DFT results

KNa2S3 [No. 38] was studied in vdW-DF-cx, where its electron effective mass equals 0.49 m0.
Within Stillinger-Weber (force field), ordered Hg0.5Cd0.5S [No. 8] is found to have a volume per atom of 25.0 Å^3/atom.
GeSnSSe [P4/mmm] was studied in PBE, where its crystal density equals 5.200 g/cc, its mean nearest-neighbor separation equals 2.867 Å, its lattice parameter a equals 4.103 Å, its c-axis length equals 5.734 Å and its average Ge-site bond length (6 nearest neighbors) equals 2.890 Å.
Within PBEsol, Nb2TaN3 [No. 38] (+4.5% axial strain in the [010] direction) is found to have a D(E) averaged from about 0.2 eV below to about 0.2 eV above E_F of 0.077 states/eV per atom, a strain energy of 32.16 meV/atom and an applied uniaxial stress (σ > 0 for tension) of 21.42 GPa.